DFT (PBEsol) gives Cs4BiSbO5 (Cm) (remark: doubtful: two programs disagree under PBEsol) a mean electron effective mass of 1.26 electron masses.
DFT-LDA predicts that Sn_{Ga} (next to 1 As, 2 P and 1 Sb) in Ga3PAsSb (Pmn2_1) (1 in 12) has a theoretical gap between filled and empty levels of 0.000 eV.
In the lab, bulk Sb2Se3 (orthorhombic, Pnma) shows a band gap of 1.2 eV (0 K, approximate). TM predicts that a sheet of Sb2Se3 (P21/c) (2 layers) has a theoretical band gap of 1.1 eV.
HISS gives the (101) CuAl5 surface (P4/mmm) (5.4 Å film) (remark: doubtful: it includes the strain energy of another functional's geometry) a surface energy of 1.1 J/m².
r2SCAN+rVV10 gives the (10-10) NaGeP surface (P6_3mc) (12.5 Å film) an electron affinity of 3.5 eV.
rev-vdW-DF2 gives a two-dimensional crystal of ZrSe3 (P2_1/m) (2 layers) an electron affinity of 5.3 eV.
DFT (r2SCAN) predicts that Pb_{Tl} in Fr2TlRhF6 (Fm-3m) (1 in 4) (remark: doubtful) has a substitution energy of 0.8 eV.
DFT (PBEsol) gives Ge_{Sb} (8-fold site) in Cs6AlSb3 (P2_1/m) (1 in 12) a net spin moment of the cell of 1 μB and a largest spin moment on one atom of 0.243 μB.